Simulation summary

optB88-vdW gives a sheet of Ga2Se2Te (R-3m) (2 layers) a calculated bandgap energy of 0.0 eV.
DFT-PBEsol predicts that neutral phosphorus on the gallium site (next to 1 As and 3 P) in Ga2In4P3As3 (Cm) (36-atom cell) (remark: doubtful) has a net spin magnetization integrated over the cell of 0.161 μ_B and a maximum local spin moment of 0.030 μ_B.
DFT (r2SCAN) gives the (100) surface of ThNi2P2 (P4/nmm) (4.1 Å film) a work function of 4.0 eV.
rev-vdW-DF2 gives a sheet of MoTiTe4 (Pmn2_1) (1 layer) an electronic DOS in a window of about ±0.2 eV centered on the Fermi energy of 0.759 states/eV per atom.
DFT (r2SCAN) gives ZrCaTe3 (Pnma) (remark: doubtful: it includes the strain energy of another functional's geometry) a formation energy from the elements of -1.3 eV atom⁻¹.
DFT (r2SCAN) predicts that Pd4Se (P-42_1c) has an electronic DOS in a window of about ±0.2 eV centered on the Fermi energy of 0.454 states/eV per atom.
DFT-PBE gives a VTa4C5(010) slab (Immm) (4.4 Å film) an electronic DOS in a window of about ±0.2 eV centered on the Fermi energy of 0.389 states/eV per atom.
hybrid DFT (HSE06) gives mohite (dicopper tin trisulfide) a calculated bandgap energy of 0.6 eV.
DFT (LDA) gives MoWTa2Si8 (Cmm2) (remark: doubtful: it includes the strain energy of another functional's geometry) a formation energy from the elements of -0.5 eV atom⁻¹.
MS2 predicts that the (10-11) surface of Ba2P (R-3m) (15.6 Å film) has an electronic DOS in a window of about ±0.2 eV centered on the Fermi energy of 0.493 states/eV per atom.
PBE+D3(BJ) gives neutral niobium on the sulfur site (next to 2 Mo and 1 W) in MoW2NbS8 (Pmm2) (24-atom cell, from the pure elements) a ΔE_f of 2.7 eV.
DFT-PBE gives Se substituting for Te in MoReS3Te (P3m1) (1 in 4) (remark: doubtful: it includes the strain energy of another functional's geometry) an energy of substitution of -1.1 eV.
DFT-PBE gives a silicon-XII(10-11) slab (19.6 Å film, hydrogen-capped) a work function of 4.1 eV.
DFT-PBEsol predicts that boron incorporated on the carbon sublattice in MoNbCSi (P3m1) (11.1% B) (remark: doubtful: the average over energy may be far from the value at the Fermi level itself, and can even change the other way) has an electronic DOS in a window of about ±0.4 eV centered on the Fermi energy of 0.610 states/eV per atom.
DFT-PBEsol gives a NaCl-type barium telluride(110) slab (17.5 Å film) a CBM depth below vacuum of 2.7 eV. Experiment gives BaTe (cubic, Fm-3m) an electron affinity of 1.43 eV (298 K).
PBE+D3(BJ) predicts that PtSnS4 (P2/m) has an average interlayer distance d of 5.301 angstrom.